An O atom (bonded to 1 In, 1 Ga and 1 Zn; 2.49 Å from the defect) at an O vacancy holding two H (charge 0; as two H on metals; the missing O was bonded to 1 Ga and 2 Zn; nearest metals Zn at 1.7 Å, Ga at 2.2 Å, Zn at 2.6 Å, Zn at 3.3 Å and Ga at 3.7 Å) in amorphous InGaZnO4 of low density (5.53 g/cm³) was studied in r²SCAN (remark: not checked against measurements; a learned potential made the glass; includes a lasting rearrangement of the glass; with the core hole its sign may differ), where its O 1s BE shift (initial state only) vs. mean O BE of the defect-free film equals 0.21 eV and its initial-state O 1s core-level binding energy shift relative to the same atom in the defect-free structure equals 0.33 eV.